At the DFT-PBEsol level, NbSiC2 (P3m1) shows a mass density of 4.957 g/cm3, an average nearest-neighbor distance of 1.960 Å, a lattice constant a of 3.208 Å, a cell length c of 10.90 Å and an average of the 4 shortest interatomic distances from the Nb site of 2.064 Å.
At the rVV10 level, PbSrTi₂O₆ (No. 99) (+1.5% uniaxial deformation along [110]) shows an elastic strain energy of 1.976 meV atom⁻¹ and a uniaxial stress (+ tensile, − compressive) of 3.479 GPa.